First-principles data

We ran HSE06-D3(BJ) on r2SCAN+rVV10 geometries on a bilayer of H-MoSeTe (Se-Mo-Te from the bottom) in AbA CbC stacking (registry given bottom first, anions in caps) (remark: not checked against measurements; sensitive to the layer spacing, which this method didn't relax) and found that its stacking energy relative to AbA BaB is 43.10 meV per unit cell.